Relaxed structures from a DFT study of a Si vacancy near the interface of HfO2/SiO2 on Si0.75Ge0.25(001) strained to Si

They can include metastable forms and reference structures, such as a clean host or a free molecule. Learned potentials proposed many of the starting structures, and made any amorphous part.

A periodic cell (Ge22H4Hf33O130Si99, charge +1, net moment 1 μB), relaxed in r2SCAN:
288
Lattice="10.8885 0 0 0 10.8885 0 1.0626 -0.3853 38.1647" pbc="T T T"
O 2.863 2.71 0.106
Si 4.065 3.812 0.236
O 8.334 8.077 0.165
Si 9.492 9.221 0.22
Si 1.606 1.702 0.332
Si 2.015 7.012 0.296
Si 4.092 9.344 0.311
Si 7.219 6.928 0.418
Si 7.516 1.753 0.492
Si 9.157 3.521 0.509
Si 0.261 8.083 1.518
Ge 2.836 0.006 1.566
Si 8.523 -0.002 1.649
Si 5.692 2.717 1.626
Si 3.08 5.454 1.648
Ge 5.604 8.123 1.658
Ge 0.08 2.695 1.784
Ge 8.311 5.331 1.762
Si 4.313 1.317 2.961
Ge 1.575 4.152 3.013
Si 9.828 6.73 2.983
Si 1.536 9.46 2.995
Ge 7.039 9.555 2.993
Si 4.347 6.742 3.13
Si 9.78 1.23 3.194
Si 6.929 4.02 3.165
Si 5.631 -0.024 4.4
Ge 2.949 2.678 4.379
Si 2.925 8.132 4.399
Ge 8.421 8.098 4.372
Si 8.361 2.637 4.461
Si 0.22 5.442 4.459
Si 5.659 5.406 4.539
Si 0.269 10.777 4.494
Si 1.605 1.304 5.821
Si 7.001 1.278 5.799
Si 4.273 4.037 5.819
Si 9.75 4.029 5.802
Si 1.587 6.779 5.794
Si 7.059 6.76 5.844
Si 9.76 9.447 5.808
Si 4.306 9.478 5.794
Si 2.982 -0.025 7.183
Ge 5.637 2.647 7.17
Si 0.221 2.661 7.18
Ge 2.923 5.406 7.215
Si 8.427 5.405 7.198
Si 5.675 8.116 7.194
Ge 11.081 8.071 7.209
Ge 8.374 10.786 7.202
Si 4.317 1.295 8.602
Si 9.76 1.297 8.558
Si 1.537 4.029 8.59
Ge 7.028 4.043 8.569
Si 4.351 6.747 8.591
Si 9.733 6.722 8.647
Si 7.03 9.399 8.637
Ge 1.589 9.499 8.564
Si 5.713 -0.055 9.947
Si 11.057 -0.075 9.944
Si 2.957 2.706 9.914
Ge 8.394 2.634 9.983
Si 5.678 5.387 9.994
Si 11.083 5.368 10.006
Ge 2.98 8.109 9.982
Si 8.363 8.022 10.073
Si 1.598 1.3 11.167
Si 1.558 6.756 11.348
Si 4.405 9.486 11.31
Si 7.016 1.276 11.403
Si 4.331 4.031 11.354
Si 9.697 4.037 11.375
Si 9.702 9.477 11.388
Si 7.042 6.576 11.493
Ge 3.007 0.034 12.562
Ge 11.114 2.587 12.562
Si 5.657 2.639 12.728
Si 2.972 5.437 12.678
Si 11.08 8.112 12.718
Si 8.352 -0.061 12.829
Ge 5.746 8.126 12.766
Ge 8.303 5.084 13.065
Ge 1.592 4.023 13.914
Si 1.599 9.575 13.895
Si 4.328 1.304 14.13
Si 9.761 1.33 14.085
Si 9.742 6.764 14.108
Si 4.128 6.964 14.092
Ge 7.047 9.483 14.374
Si 8.784 3.195 15.167
Si 2.679 2.485 15.282
Si 11.044 5.26 15.28
Si 0.539 0.192 15.356
Si 3.217 8.807 15.408
Si 5.083 10.387 15.455
Si 8.278 7.807 15.634
Si 5.583 6.137 15.668
O 1.603 1.353 15.781
O 9.942 4.135 15.84
O 7.045 6.707 15.918
O 7.87 2.641 16.405
H 0.952 5.854 16.374
O 3.075 3.317 16.62
O 11.173 10.246 16.742
H 5.328 -0.102 16.87
O 2.456 8.647 16.87
O 4.986 5.526 16.998
O 8.868 8.088 17.134
Si 1.25 9.364 17.732
Si 7.724 2.812 18.04
Si 2.519 3.382 18.147
O 9.999 5.918 18.104
O 6.298 3.583 18.152
O 0.982 3.939 18.187
Si 5.181 4.708 18.404
Si 9.757 7.496 18.375
O 11.192 8.241 18.398
O 9.125 3.491 18.53
O 2.651 1.903 18.748
Si 10.42 4.481 18.758
O 7.446 1.472 18.893
O 3.685 4.285 18.861
O 1.941 10.268 18.87
O 5.857 5.663 19.504
Si 2.035 0.77 19.712
O 8.962 7.731 19.784
O 11.422 1.293 20.048
O 6.633 10.116 20.063
Si 7.477 0.618 20.289
O 10.639 4.719 20.323
O 9.07 0.343 20.53
O 2.906 0.593 21.045
Si 6.367 5.24 21.001
Si 10.332 1.074 21.2
O 7.811 4.572 21.202
Si 9.182 8.027 21.376
Hf 5.996 8.859 21.434
O 5.272 4.187 21.601
O 6.988 1.304 21.667
O 6.385 6.714 21.689
O 10.379 8.975 21.672
O 3.253 5.793 21.804
O 10.005 2.464 22.037
Hf 9.691 4.5 21.988
O 4.154 8.266 22.021
O 9.303 6.624 22.236
O 7.852 8.64 22.188
O 2.833 3.177 22.317
O 1.551 7.733 22.278
Si 3.871 4.399 22.352
O 10.949 0.298 22.484
Si 3.014 7.222 22.511
O 5.389 10.322 22.687
Hf 3.129 1.067 22.958
O 11.277 4.851 23.278
Hf 0.677 9.259 23.253
O 2.561 9.984 23.426
Hf 7.57 6.691 23.508
Hf 6.567 0.917 23.609
O 4.888 2.002 23.712
O 1.55 1.838 23.856
O 3.82 4.638 24.003
O 6.459 5.052 23.958
Hf 10.407 1.56 24.116
O 8.381 2.019 24.1
O 8.846 4.9 24.094
O 3.344 7.244 24.182
O 5.875 7.661 24.215
Hf 1.823 3.856 24.317
Hf 4.437 9.235 24.261
O 11.457 7.854 24.787
Hf 10.42 6.062 24.884
O 8.735 7.493 24.946
O 10.631 10.623 24.881
O 6.219 10.211 24.988
Hf 5.029 5.957 25.136
O 3.701 0.372 25.178
Hf 7.483 3.64 25.158
O 10.982 3.106 25.401
O 1.373 5.51 25.603
O 6.572 1.712 25.655
Hf 4.538 2.225 25.863
O 2.704 3.027 26.027
O 5.573 4.042 26.068
Hf 2.15 7.346 26.148
O 3.711 8.808 26.158
O 6.703 6.286 26.467
O 3.749 6.056 26.651
O 8.598 9.788 26.662
O 9.787 6.015 26.758
Hf 6.814 -0.222 26.868
Hf 8.293 7.609 26.943
Hf 10.516 10.436 26.935
O 1.449 0.795 26.989
O 7.985 3.772 27.047
O 1.274 9.136 27.009
Hf 3.013 10.496 27.049
O 9.915 1.47 27.162
Hf 0.93 2.734 27.3
O 4.689 0.901 27.478
O 6.484 8.845 27.687
Hf 6.505 4.931 28.043
O 1.935 6.921 28.21
O 9.963 7.961 28.176
O 7.255 1.149 28.309
O 10.379 3.925 28.346
Hf 8.868 2.504 28.519
O 2.238 3.805 28.455
O 4.903 3.675 28.592
Hf 3.369 5.491 28.636
O 8.018 6.185 28.7
Hf 9.95 5.865 28.902
O 5.217 6.405 28.984
O 2.77 9.736 29.004
O 10.621 10.349 29.016
Hf 0.828 8.522 29.125
Hf 5.596 1.886 29.348
O 0.919 1.883 29.49
O 7.296 3.476 29.549
Hf 5.761 8.349 29.528
O 5.405 10.5 29.804
O 3.723 1.515 30.031
Hf 2.357 2.981 30.338
O 11.066 6.944 30.261
O 9.268 1.878 30.411
O 2.901 5.122 30.52
O 7.373 8.211 30.51
Hf 10.898 0.499 30.728
Hf 3.601 10.37 30.665
O 9.538 4.662 30.894
O 4.403 8.48 31.032
O 0.919 9.366 31.032
O 5.854 2.498 31.386
Hf 7.929 3.241 31.542
O 1.946 0.859 31.746
O 1.061 3.692 31.8
Si 10.579 4.501 32.111
Si 7.707 8.407 32.08
O 3.511 3.387 32.207
O 7.075 4.921 32.23
O 9.17 7.849 32.345
Hf 11.161 7.872 32.291
O 9.883 0.091 32.418
O 2.393 7.214 32.408
O 7.459 9.955 32.451
Hf 2.517 5.185 32.602
Si 4.833 2.599 32.66
O 7.813 1.707 32.784
O 11.233 5.816 32.772
O 3.206 9.836 32.847
O 6.503 7.588 32.903
O 4.255 1.117 33.029
Si 8.41 0.243 33.065
Si 2.743 0.474 33.135
O 4.724 5.944 33.085
Hf 4.052 7.952 33.108
O 9.77 3.576 33.214
Si 6.374 5.937 33.239
O 5.435 3.306 34.005
O 11.19 8.701 34.097
O 1.921 0.772 34.457
O 2.442 5.171 34.565
O 8.272 0.046 34.689
O 7.179 5.832 34.659
Si 9.984 3.415 34.873
O 3.418 7.587 34.969
O 11.51 2.869 35.229
O 8.797 2.482 35.42
O 9.636 4.89 35.423
O 9.257 7.443 35.414
O 3.491 2.517 35.496
Si 5.118 2.769 35.528
Si 10.759 8.105 35.525
Si 1.957 1.941 35.588
Si 8.484 6.034 35.617
Si 2.445 6.419 35.59
Si 7.813 1.213 35.704
O 6.201 1.539 35.657
O 11.826 6.945 35.883
O 5.453 3.744 36.801
O 10.818 9.164 36.793
O 1.865 1.236 37.05
O 2.856 5.832 37.059
O 7.875 5.939 37.125
O 8.13 0.736 37.21
H 5.819 9.538 37.28
H 10.722 3.586 37.362
O 4.041 7.863 37.997

A periodic cell (Ge22H4Hf33O130Si99, charge +1, net moment 1 μB), relaxed in r2SCAN:
288
Lattice="10.8885 0 0 0 10.8885 0 1.0626 -0.3853 38.1647" pbc="T T T"
O 2.89 2.685 0.128
Si 4.084 3.796 0.239
O 8.36 8.058 0.188
Si 9.512 9.207 0.22
Si 1.623 1.686 0.33
Si 2.034 6.995 0.29
Si 4.119 9.328 0.329
Si 7.237 6.913 0.417
Si 7.53 1.735 0.492
Si 9.178 3.501 0.515
Si 0.285 8.068 1.538
Ge 2.855 -0.013 1.592
Si 8.539 -0.017 1.667
Si 5.715 2.702 1.652
Si 3.092 5.435 1.664
Ge 5.63 8.105 1.688
Ge 0.1 2.675 1.803
Ge 8.33 5.31 1.776
Si 4.335 1.295 2.98
Ge 1.598 4.124 3.029
Si 9.849 6.705 2.993
Si 1.558 9.439 3.023
Ge 7.065 9.533 3.015
Si 4.366 6.72 3.149
Si 9.804 1.212 3.214
Si 6.956 4.006 3.192
Ge 2.971 2.651 4.423
Si 2.952 8.111 4.436
Ge 8.445 8.07 4.412
Si 5.654 10.841 4.439
Si 8.397 2.627 4.496
Si 0.233 5.406 4.491
Si 0.291 10.758 4.529
Si 5.682 5.389 4.573
Si 7.038 1.259 5.814
Si 4.302 4.012 5.849
Si 1.609 6.741 5.808
Si 9.786 9.421 5.837
Si 4.334 9.452 5.842
Si 1.63 1.275 5.87
Si 9.783 4.003 5.867
Si 7.08 6.74 5.891
Si 3.014 -0.05 7.245
Ge 5.683 2.624 7.202
Ge 0.219 8.031 7.236
Ge 8.395 10.767 7.237
Si 0.258 2.624 7.262
Ge 2.938 5.371 7.251
Si 8.451 5.391 7.264
Si 5.703 8.095 7.267
Si 9.781 1.241 8.619
Si 4.382 1.276 8.642
Ge 7.054 4.014 8.622
Si 4.361 6.697 8.633
Ge 1.617 9.438 8.592
Si 1.592 3.996 8.667
Si 9.763 6.72 8.707
Si 7.058 9.411 8.697
Si 5.744 -0.059 10.048
Ge 8.402 2.582 10.047
Si 3.074 2.693 9.984
Ge 2.998 8.06 10.039
Si 11.081 10.724 9.995
Si 5.686 5.347 10.054
Si 11.108 5.341 10.063
Si 8.41 8.069 10.133
Si 1.705 1.198 11.096
Si 9.722 3.985 11.405
Si 1.582 6.708 11.418
Si 4.423 9.438 11.361
Si 7.05 1.261 11.536
Si 4.407 4.003 11.521
Si 7.038 6.636 11.458
Si 9.75 9.46 11.556
Ge 0.365 2.499 12.439
Ge 2.982 -0.065 12.612
Si 3.028 5.46 12.781
Ge 5.75 8.1 12.827
Si 11.087 7.973 12.861
Si 8.435 0.028 13.004
Si 5.732 2.588 13.006
Ge 8.231 5.135 12.967
Ge 1.677 3.905 13.877
Si 1.6 9.495 13.99
Si 4.316 1.149 14.186
Si 9.958 1.524 14.158
Si 9.729 6.518 14.219
Si 4.257 6.858 14.245
Ge 7.11 9.429 14.42
O 9.627 3.055 14.799
Si 6.88 3.743 14.807
Si 10.584 4.439 14.996
Si 2.726 2.41 15.334
Si 0.569 0.173 15.418
Si 3.249 8.693 15.462
Si 5.111 10.266 15.522
Si 5.776 5.709 15.621
Si 8.274 7.687 15.688
O 1.664 1.296 15.884
O 7.046 6.666 16.02
O 7.364 2.835 16.154
H 10.828 4.492 16.42
O 3.079 3.322 16.63
O 11.186 10.212 16.79
H 5.351 -0.171 16.922
O 2.465 8.585 16.925
O 4.938 5.552 17.006
O 8.911 8.108 17.133
Si 7.569 2.868 17.82
Si 1.274 9.334 17.772
O 9.051 3.519 18.137
O 10.041 5.935 18.057
Si 2.507 3.384 18.158
O 0.96 3.889 18.217
O 6.225 3.641 18.282
Si 5.101 4.788 18.414
Si 9.776 7.497 18.374
O 11.206 8.242 18.47
Si 10.345 4.437 18.622
O 7.437 1.5 18.707
O 2.678 1.902 18.748
O 3.614 4.332 18.89
O 1.971 10.26 18.892
O 5.758 5.756 19.525
Si 2.044 0.776 19.704
O 8.942 7.7 19.769
O 11.431 1.304 20.036
O 6.62 10.167 19.979
Si 7.446 0.693 20.153
O 10.425 4.58 20.213
O 9.04 0.429 20.432
O 2.908 0.61 21.045
Si 6.302 5.283 20.986
Si 10.305 1.102 21.155
O 7.745 4.615 21.206
Si 9.158 8.034 21.349
Hf 5.984 8.898 21.346
O 6.946 1.362 21.551
O 5.23 4.209 21.593
O 10.35 8.992 21.636
O 6.339 6.749 21.698
O 3.224 5.825 21.784
O 9.978 2.476 22.022
Hf 9.626 4.506 21.951
O 4.154 8.302 22.03
O 7.82 8.665 22.131
O 9.282 6.642 22.229
O 1.541 7.774 22.236
O 2.782 3.213 22.305
Si 3.83 4.427 22.334
O 10.889 0.31 22.45
Si 2.999 7.256 22.486
O 5.404 10.338 22.622
Hf 3.09 1.096 22.945
O 11.232 4.872 23.234
Hf 0.652 9.286 23.214
O 2.536 10.012 23.404
Hf 6.543 0.966 23.509
Hf 7.528 6.703 23.481
O 4.86 2.027 23.662
O 1.501 1.861 23.826
O 8.341 2.051 24.049
O 3.784 4.661 23.987
O 6.42 5.067 23.951
Hf 10.367 1.583 24.075
O 8.805 4.919 24.078
O 3.317 7.264 24.158
O 5.854 7.675 24.232
Hf 4.435 9.253 24.206
Hf 1.779 3.883 24.281
O 11.427 7.882 24.747
Hf 10.384 6.09 24.837
O 10.605 -0.237 24.854
O 8.701 7.516 24.918
O 6.198 10.257 24.926
O 3.672 0.409 25.146
Hf 7.45 3.662 25.142
Hf 4.996 5.978 25.123
O 10.945 3.129 25.374
O 6.541 1.743 25.608
O 1.337 5.54 25.562
Hf 4.511 2.249 25.822
O 2.67 3.05 25.993
O 5.54 4.067 26.068
Hf 2.119 7.375 26.108
O 3.684 8.838 26.109
O 6.677 6.305 26.462
O 3.711 6.085 26.634
O 8.576 9.81 26.627
O 9.76 6.042 26.724
Hf 6.795 -0.189 26.806
Hf 8.268 7.63 26.909
Hf 10.495 10.457 26.901
O 1.427 0.818 26.972
O 7.955 3.789 27.034
O 1.251 9.159 26.979
Hf 2.996 10.52 27.008
O 9.894 1.49 27.141
Hf 0.906 2.757 27.262
O 4.662 0.935 27.448
O 6.454 8.886 27.655
Hf 6.481 4.953 28.034
O 9.941 7.985 28.147
O 1.893 6.937 28.179
O 7.226 1.171 28.269
O 10.355 3.944 28.323
O 2.214 3.83 28.429
Hf 8.843 2.522 28.493
O 4.877 3.706 28.605
Hf 3.341 5.521 28.611
O 8.003 6.198 28.689
Hf 9.935 5.89 28.862
O 5.19 6.44 28.963
O 2.759 9.746 28.968
O 10.606 10.369 28.994
Hf 11.697 8.544 29.093
Hf 5.574 1.9 29.323
O 0.903 1.907 29.484
O 7.275 3.487 29.537
Hf 5.744 8.384 29.498
O 5.377 10.525 29.788
O 3.701 1.531 30.017
O 11.038 6.971 30.242
Hf 2.347 3.007 30.31
O 9.243 1.882 30.388
O 2.87 5.153 30.501
O 7.355 8.245 30.489
Hf 3.566 10.384 30.639
Hf 10.883 0.519 30.702
O 9.529 4.658 30.895
O 4.39 8.501 31.017
O 0.926 9.384 31.007
O 5.851 2.494 31.378
Hf 7.918 3.248 31.519
O 1.935 0.871 31.74
O 1.062 3.704 31.796
Si 10.577 4.509 32.106
Si 7.698 8.432 32.057
O 3.52 3.417 32.181
O 7.071 4.927 32.229
O 9.162 7.878 32.325
Hf 11.153 7.888 32.26
O 9.881 0.102 32.403
O 2.386 7.232 32.398
O 7.449 9.978 32.444
Si 4.828 2.615 32.648
Hf 2.512 5.202 32.58
O 7.822 1.73 32.789
O 11.228 5.834 32.753
O 3.202 9.853 32.841
O 6.504 7.604 32.887
O 4.239 1.146 33.038
Si 8.411 0.259 33.053
Si 2.734 0.489 33.125
O 4.725 5.962 33.076
Hf 4.048 7.971 33.084
O 9.789 3.585 33.227
Si 6.374 5.955 33.227
O 5.429 3.316 34.002
O 11.189 8.699 34.088
O 1.919 0.784 34.456
O 2.443 5.18 34.551
O 8.284 0.055 34.681
O 7.181 5.851 34.653
Si 9.995 3.424 34.877
O 3.423 7.6 34.961
O 11.52 2.881 35.253
O 8.817 2.486 35.439
O 9.637 4.895 35.437
O 9.262 7.449 35.424
O 3.499 2.521 35.516
Si 5.126 2.772 35.52
Si 10.768 8.105 35.515
Si 1.965 1.946 35.59
Si 8.486 6.041 35.61
Si 2.455 6.428 35.573
Si 7.827 1.218 35.699
O 6.215 1.548 35.655
O 11.837 6.95 35.887
O 5.464 3.735 36.809
O 10.827 9.157 36.799
O 2.871 5.836 37.047
O 1.879 1.232 37.055
O 7.878 5.945 37.125
O 8.134 0.732 37.211
H 5.847 9.526 37.301
H 10.75 3.578 37.377
O 4.075 7.843 38.019

A periodic cell (Ge22H4Hf33O130Si99, charge -1, net moment 1 μB), relaxed in r2SCAN:
288
Lattice="10.8885 0 0 0 10.8885 0 1.0626 -0.3853 38.1647" pbc="T T T"
O 2.785 2.771 0.063
O 8.249 8.143 0.102
Si 4 3.856 0.229
Si 9.427 9.266 0.202
Si 1.545 1.746 0.328
Si 1.943 7.052 0.299
Si 4.003 9.39 0.278
Si 7.151 6.982 0.391
Si 7.45 1.793 0.491
Si 9.081 3.564 0.484
Ge 2.764 0.053 1.544
Si 0.18 8.124 1.5
Si 8.454 0.041 1.639
Si 5.616 2.759 1.606
Si 3.01 5.499 1.64
Ge 5.523 8.175 1.617
Ge 8.236 5.385 1.724
Ge 10.894 2.747 1.759
Si 4.225 1.373 2.939
Ge 1.488 4.208 2.996
Si 9.733 6.782 2.959
Si 1.447 9.518 2.968
Ge 6.948 9.606 2.967
Si 6.845 4.088 3.127
Si 4.266 6.808 3.106
Si 9.696 1.294 3.176
Ge 8.321 8.145 4.345
Si 5.536 0.035 4.371
Ge 2.857 2.73 4.356
Si 8.265 2.71 4.43
Si 11.009 5.499 4.432
Si 2.833 8.195 4.368
Si 5.572 5.467 4.505
Si 0.18 10.836 4.468
Si 1.508 1.363 5.8
Si 6.886 1.365 5.757
Si 4.176 4.107 5.778
Si 9.649 4.094 5.784
Si 6.954 6.819 5.823
Si 1.474 6.854 5.752
Si 4.2 9.549 5.767
Si 9.653 9.512 5.765
Ge 8.264 -0.014 7.129
Ge 5.514 2.718 7.147
Ge 2.805 5.472 7.148
Si 2.875 0.038 7.17
Si 11.011 2.72 7.155
Si 8.314 5.464 7.179
Ge 10.972 8.147 7.173
Si 5.565 8.19 7.157
Si 9.653 1.344 8.513
Si 1.444 4.1 8.546
Si 4.206 6.819 8.521
Ge 1.464 9.574 8.55
Si 4.182 1.38 8.594
Ge 6.913 4.096 8.552
Si 9.617 6.808 8.606
Si 6.911 9.528 8.56
Si 5.6 0.042 9.915
Si 10.932 -0.003 9.944
Ge 8.283 2.646 9.941
Si 2.82 2.787 9.926
Si 10.976 5.433 9.935
Si 5.517 5.471 9.903
Ge 2.845 8.166 9.945
Si 8.251 8.188 9.967
Si 1.398 1.416 11.201
Si 4.241 9.599 11.24
Si 4.232 4.1 11.329
Si 9.565 4.119 11.268
Si 1.414 6.813 11.312
Si 6.884 6.783 11.263
Si 6.897 1.329 11.417
Si 9.579 9.557 11.408
Ge 2.861 0.128 12.522
Ge 10.863 2.688 12.628
Si 2.84 5.51 12.629
Ge 5.545 8.196 12.641
Si 5.735 2.885 12.723
Ge 7.97 5.191 12.666
Si 10.924 8.124 12.72
Si 8.213 -0.023 12.909
Ge 1.484 4.07 13.893
Si 1.499 9.595 13.863
Si 4.312 1.382 13.993
Si 9.496 6.662 13.966
Si 4.167 6.86 14.045
Si 9.498 1.47 14.258
Ge 6.896 9.355 14.362
O 5.309 5.798 14.624
Si 2.646 2.501 15.178
Si 10.853 5.244 15.224
Si 0.435 0.262 15.305
Si 3.154 8.732 15.324
Si 4.951 10.399 15.347
O 7.299 4.192 15.539
Si 8.038 7.506 15.613
O 1.552 1.395 15.713
Si 6.516 5.635 15.701
Si 8.571 3.164 15.83
O 9.912 4.109 16.008
H 0.719 6.027 16.236
O 3.136 3.296 16.522
O 11.112 10.333 16.727
H 5.184 -0.067 16.763
O 2.363 8.651 16.807
O 5.663 5.579 17.094
O 8.705 7.794 17.142
Si 1.186 9.398 17.653
Si 8.053 2.71 18.118
Si 2.73 3.386 18.076
O 6.607 3.454 18.345
O 1.225 4.01 18.264
O 10.111 5.862 18.25
O 11.081 8.307 18.33
Si 5.522 4.652 18.387
Si 9.724 7.428 18.354
O 2.792 1.907 18.721
O 3.978 4.238 18.707
O 9.418 3.377 18.786
O 1.916 10.275 18.818
O 7.736 1.323 18.916
Si 10.656 4.461 18.862
Si 2.12 0.771 19.636
O 6.033 5.572 19.613
O 8.998 7.683 19.827
O 0.643 1.343 20.04
O 6.802 10.024 20.104
Si 7.656 0.52 20.318
O 10.885 4.726 20.44
O 9.229 0.239 20.67
O 2.983 0.56 20.991
Si 6.48 5.134 21.09
Si 10.5 1.041 21.219
O 7.928 4.488 21.341
Si 9.264 7.96 21.403
Hf 6.112 8.754 21.425
O 7.107 1.238 21.667
O 5.373 4.086 21.684
O 10.443 8.925 21.742
O 3.361 5.726 21.84
O 6.469 6.616 21.78
Hf 9.832 4.458 22.011
O 10.143 2.406 22.097
O 4.263 8.199 22.069
O 7.934 8.551 22.242
O 2.886 3.131 22.327
O 9.409 6.567 22.284
O 1.656 7.678 22.289
Si 3.955 4.323 22.382
O 11.196 0.272 22.475
Si 3.114 7.157 22.534
O 5.53 10.223 22.68
Hf 3.167 1.016 22.902
O 11.377 4.825 23.342
Hf 0.785 9.206 23.261
O 2.681 9.932 23.422
Hf 7.667 6.619 23.545
Hf 6.651 0.858 23.582
O 4.942 1.902 23.676
O 1.661 1.804 23.925
O 3.908 4.546 24.042
O 6.546 4.98 24.011
Hf 10.51 1.516 24.114
O 8.476 1.956 24.124
O 8.941 4.856 24.157
O 3.43 7.169 24.209
O 5.964 7.594 24.27
Hf 4.542 9.174 24.257
Hf 1.906 3.813 24.364
O 11.557 7.809 24.806
Hf 10.504 6.027 24.921
O 10.699 10.569 24.872
O 8.821 7.458 24.983
O 6.29 10.168 24.996
O 3.768 0.323 25.21
Hf 7.575 3.578 25.179
Hf 5.108 5.898 25.163
O 11.05 3.051 25.424
O 6.633 1.669 25.642
O 1.446 5.462 25.666
Hf 4.597 2.176 25.826
O 2.777 2.989 26.082
O 5.651 3.987 26.116
Hf 2.236 7.309 26.171
O 3.782 8.769 26.166
O 6.766 6.256 26.5
O 3.829 6.013 26.681
O 8.659 9.755 26.675
O 9.853 5.981 26.793
Hf 6.884 -0.243 26.865
Hf 10.583 10.398 26.934
O 1.503 0.755 26.998
Hf 8.355 7.577 26.963
O 1.342 9.102 27.021
Hf 3.081 10.467 27.043
O 8.053 3.739 27.073
O 9.966 1.428 27.177
Hf 0.99 2.694 27.324
O 4.744 0.903 27.487
O 6.526 8.836 27.697
Hf 6.562 4.899 28.061
O 2.018 6.905 28.234
O 10.024 7.938 28.189
O 7.301 1.124 28.318
O 10.434 3.887 28.365
Hf 8.923 2.467 28.529
O 2.275 3.787 28.482
O 4.942 3.688 28.646
Hf 3.44 5.455 28.662
O 8.076 6.154 28.723
Hf 10.005 5.829 28.918
O 5.276 6.394 29.01
O 2.826 9.716 29.017
O 10.674 10.321 29.018
Hf 0.889 8.494 29.132
Hf 5.632 1.867 29.347
O 0.958 1.851 29.493
Hf 5.788 8.342 29.526
O 7.339 3.438 29.555
O 5.447 10.502 29.823
O 3.755 1.506 30.033
O 11.123 6.915 30.268
O 9.313 1.856 30.426
Hf 2.383 2.961 30.355
O 2.932 5.105 30.54
O 7.407 8.209 30.496
Hf 10.931 0.471 30.734
Hf 3.64 10.367 30.676
O 9.564 4.65 30.886
O 4.435 8.475 31.04
O 0.949 9.346 31.04
O 5.873 2.488 31.389
Hf 7.955 3.222 31.546
O 1.973 0.845 31.743
O 1.073 3.673 31.807
Si 10.595 4.489 32.111
Si 7.731 8.383 32.07
O 3.519 3.364 32.218
O 7.081 4.906 32.202
O 9.19 7.812 32.325
Hf 11.183 7.855 32.295
O 9.903 0.067 32.422
O 2.408 7.201 32.408
O 7.486 9.926 32.458
Hf 2.533 5.17 32.613
Si 4.851 2.585 32.661
O 7.827 1.678 32.767
O 11.25 5.799 32.777
O 6.517 7.566 32.877
O 3.223 9.823 32.853
O 4.277 1.098 33.023
Si 8.43 0.221 33.069
Si 2.761 0.462 33.139
O 4.731 5.929 33.073
Hf 4.066 7.939 33.11
O 9.756 3.574 33.199
Si 6.381 5.917 33.216
O 5.442 3.308 33.998
O 11.183 8.718 34.079
O 1.918 0.768 34.443
O 2.45 5.174 34.569
O 7.181 5.815 34.63
O 8.268 0.044 34.69
Si 9.967 3.418 34.868
O 3.423 7.582 34.962
O 11.497 2.872 35.189
O 8.771 2.488 35.39
O 9.625 4.898 35.402
O 9.247 7.449 35.37
O 3.476 2.518 35.457
Si 5.102 2.778 35.525
Si 10.742 8.125 35.51
O 6.18 1.541 35.637
Si 1.941 1.945 35.573
Si 8.475 6.043 35.601
Si 2.435 6.427 35.592
Si 7.793 1.217 35.698
O 11.814 6.962 35.843
O 5.42 3.763 36.781
O 10.787 9.187 36.765
O 1.825 1.253 37.026
O 2.815 5.846 37.061
O 7.84 5.97 37.089
O 8.1 0.753 37.2
H 5.71 9.578 37.23
H 10.635 3.596 37.321
O 3.944 7.912 37.964
